r2SCAN gives a (021)-oriented Ir1 Y1 Zn1 surface (Cmcm) a surface energy σ of 1.35 J/m^2. r2SCAN predicts that the (10-10) surface of LiAg3Ta4O12 (R3c) has a surface energy σ of 0.97 J/m^2. PBEsol predicts that the (110) surface of MgSc2Zr2N5 (I4/mmm) has a surface energy σ of 1.40 J/m^2. r2SCAN predicts that a (210)-oriented In1 Pd1 Sn1 surface (Cmce) has a surface energy σ of 0.85 J/m^2. r2SCAN+rVV10 gives a (101)-oriented Al1 Cd1 Li1 Mg1 Te4 surface (I-4) (remark: may be polar) a surface energy σ of 0.57 J/m^2. r2SCAN gives a (011)-oriented Ba1 Cl1 F15 Pd7 surface (Pm) (remark: perhaps lowered by a distortion) a surface energy σ of 0.49 J/m^2. r2SCAN predicts that a (10-11) slab of WB<sub>3</sub> (tungsten triboride) (P-3m1) has a surface energy σ of 3.29 J/m^2. r2SCAN gives the (001) surface of TaNb (P4/nmm) a surface energy σ of 2.37 J/m^2.